Calculated properties

Task: estimate the r2SCAN ΔSCF result for a nearest-neighbor Ga_Sb–Te_Sb pair in zinc-blende GaSb (charge -1, atom: Te with 4 Ga at 2.73 to 2.85 Å, part of the defect) (remark: such values missed their lab check, which had only other elements; one k-point can split like atoms by about 0.3 eV).
Answer: Te 3d core-level shift with respect to Te_Sb in the +1 charge state -0.47 eV, initial-state term of ΔEB(Te 3d) (reference: Te on the Sb site, defect charge +1) -0.47 eV and core-hole screening contribution to the Te 3d binding-energy shift with respect to substitutional Te_Sb with charge +1 0.00 eV

Task: estimate the RPBE//rev-vdW-DF2 result for the reaction Ti(C2H5)CpCl2* → TiCpCl2* + C2H5* on Al-terminated γ-TiAl(110) (remark: may include the slab's own magnetism; the program warned about an electronic state).
Answer: Ea from the adsorbed reactant 0.58 eV

Task: estimate the DFT-r2SCAN result for antipolar orthorhombic (Pbca) Hf0.5Zr0.5O2 with La on 3.12% of the cation sites and P on 3.12% of the cation sites (stress-free, one quasi-random Hf15Zr15LaPO64 cell) (remark: not checked against measurements).
Answer: theoretical energy gap (counting any defect levels) 4.16 eV

Task: estimate the LAK on r2SCAN geometries result for an H atom (of a hydroxyl; nearest O at 0.991 and 1.71 Å; its O has In at 2.18 Å (which has 5 O), In at 2.22 Å (4 O), In at 2.59 Å (6 O)) at an O vacancy holding two H (charge +2; as one H on metal and a hydroxyl; the missing O was bonded to 4 In; nearest metals In at 1.9 Å, In at 2.4 Å, In at 2.5 Å, In at 2.9 Å and Zn at 3.5 Å) in a-InZnO (In:Zn = 2:1) (remark: such values missed their lab check, which had only other elements; a learned potential made the glass).
Answer: quadrupolar coupling C_Q(²H) 0.214 MHz and quadrupolar asymmetry 0.10

Task: estimate the DFT-r2SCAN result for a nearest-neighbor Al_Ga–B_Ga pair in wurtzite GaN (charge +1, Cs symmetry, local vibrational mode: the 6th highest of 10 found about its light atoms, in a phonon gap) (remark: its lab check passed, but had no case like this; further local modes may be missing).
Answer: ¹¹B→¹⁰B isotope shift of the harmonic frequency for the defect's B atom 6.0 cm-1

Q: What does r2SCAN with HSE06 band edges give for Ti on Al's site in Ga7AlAs8 (F-43m) (an ordered alloy) (remark: such peaks were too low in GaN; this method missed its lab check on levels)?
A: The PL band maximum ħω_max for radiative capture of a CBM electron in charge state +1 is 0.79 eV.

Task: estimate the RPBE ΔSCF on r2SCAN+rVV10 geometries result for a Si atom (in C8H21N2Si; bonded to 2 H and 2 N, and to 2 W of the surface) of reacted SiH2(NEt2)2 (split into C8H21N2Si (on W) and H (on W)) on adsorbate-free W (110) facet (at a coverage of 0.67/nm²) (remark: its lab check passed, but had no case like this; other products may be lower).
Answer: Si 2p3/2 binding energy (referenced to the Fermi level, calibrated to one measured line) 100.68 eV

Task: estimate the RPBE//r2SCAN+rVV10 result for the etch step COF2(g) → COF (on 1 Al and 1 O) + F (on 1 Al), with the surface's Al-Al, Al-O and Al-O parted (COF2 breaking its C-F bond) on bare α-Al2O3(0001) (1.37 nm² cell) (remark: not checked against measurements; a higher saddle may lie on the way; a lower path may exist).
Answer: Ea (from the adsorbed state) 0.62 eV, saddle-point energy relative to the separated-reactant asymptote 0.28 eV and Ea (reverse) 2.58 eV

Q: What does rev-vdW-DF2 give for the reaction H2* → 2 H* on Si-terminated NiSi2(111) precovered with 7.8 H per nm² (slab cell with a surface area of 1.15 nm²) (remark: DFT didn't follow the whole path)?
A: The H···H distance in the TS, breaking bond is 1.20 Å, the ν_imag of the transition state (magnitude, slab frozen) is 774 cm-1, the Bader charge on the adsorbate in the transition state (net) is -0.24 e and the ZPE correction to Ea,fwd is 0.02 eV.

Task: estimate the r2SCAN on r2SCAN+rVV10 geometries result for a Ti atom (bonded to 4 O, and to Ir of the surface) of intact adsorbed Ti(OMe)4 on adsorbate-free Ir (111) facet (at a coverage of 0.98/nm²).
Answer: Q_Bader of Ti (ground state) 2.03 e, Bader charge of Ti with the core hole (hole charge included) 1.70 e and gain in QTAIM electron population of the adsorbate due to the core hole (exaggerates the charge transfer) 1.07

Q: What does HSE06 ΔSCF on r2SCAN+rVV10 geometries give for a C atom (in C7H12NOZr; bonded to 3 H and N; one of 2 alike) of the adsorbed product of the step O-Zr(C5H5)(NMe2)2* + H2O → O-Zr(C5H5)(NMe2)(OH)* + HNMe2 (earlier: ZrCp(NMe2)3 binds at O-H and loses NMe2 as HNMe2) on hydroxylated (0001) slab of hexagonal La2O3 (OH coverage: 10.0 nm⁻²) (at a coverage of 0.83/nm²) (remark: not checked against measurements; one of several forms of this termination; the surface is metastable, as it has a lower form; the product may have lower forms; a little less sure, as it converged slowly)?
A: The C 1s core-level shift relative to C bonded to 3 H and N in gas-phase ZrCp(NMe2)3 is -1.62 eV.

Task: estimate the HSE06 on r2SCAN geometries result for an In atom (bonded to 6 O; 3.37 Å from the defect) at interstitial H (charge +1; as a hydroxyl; nearest metals Ga at 2.5 Å, In at 2.7 Å, Ga at 2.9 Å, In at 3.1 Å and Zn at 3.1 Å) in amorphous InGaZnO4 cooled from the melt at 3 K/ps (remark: such values missed their lab check, which had only other elements; a learned potential made the glass).
Answer: quadrupole coupling constant C_Q of ¹¹⁵In -240 MHz

Q: What does DFT-r2SCAN give for interstitial O in ZnTe (F-43m) (in the lowest form on its migration path) (remark: not checked against measurements)?
A: The triply degenerate eigenvalue of the elastic dipole tensor (q = -2, EF = Ev, > 0 for dilatation of the crystal) is 3.2 eV.

Q: What does DFT-r2SCAN give for Al at the coincidence interface of Cu(111) with W(110) (one solute atom per 1.11 nm², matched at 10:8 surface cells, rotated by 5.3°, W strained by -0.3% and -2.3%) (remark: not checked against measurements; an idealized interface, with no sites tried inside the W; the conductor would break within itself first)?
A: The E_seg^FS (solute on the W fracture surface vs. substitutional in bulk Cu, negative if bound) is 0.27 eV.

Q: What does HSE06-D3(BJ)//r2SCAN+rVV10 give for the reaction O-ZrI3* + NH3 → O-ZrI2(NH2)* + HI (co-reactant's ligand exchange; following O-H* + ZrI4 → O-ZrI3* + HI; the grafted Zr is bonded to one O and one OH of the surface) on α-cristobalite SiO2(101) surface with 4.9 single silanol groups/nm² (A_cell = 1.63 nm²)?
A: The post-reaction slab LUMO (vs. vacuum, any volatile product removed) is -3.10 eV.

Q: What does HSE06 on r2SCAN geometries give for a Ga atom (bonded to 4 O; 3.75 Å from the defect) at an O vacancy holding one H (charge -1; as H on metal; the missing O was bonded to 2 Ga and 1 Zn; nearest metals Ga at 1.6 Å, Zn at 1.7 Å, Ga at 1.9 Å, Ga at 2.9 Å and Zn at 3.4 Å) in amorphous In-Ga-Zn oxide (In:Ga:Zn = 1:3:2) (remark: such values missed their lab check; a learned potential made the glass; it may ionize in a larger cell; metals trap two of the electrons, and in HSE06 such forms are almost never as stable as charge +1)?
A: The nuclear quadrupole coupling constant C_Q of ⁷¹Ga is 21.5 MHz.